DFT results

Crystal & Functional & Remark & Energy of reaction with all species adsorbed separately [eV] \\
\hline
surface reaction CCHCHCHCH(C)O_ads → CHCHCHC_ads + CCHO_ads over Ru(10-11) & rev-vdW-DF2 & not checked against measurements & -0.98 \\